DFT results

We ran r²SCAN with spin-orbit coupling, by independent particles and with the shift to HSE06's gap, at long wavelengths on WLuSe2Br3 in P3 (gap: HSE06, wavelength: 589, thickness: 500) and found that its zero-frequency IPA refractive index n(0) including spin–orbit interaction is 2.52 and its Δn(ω→0) (IPA+SOC) is 0.388.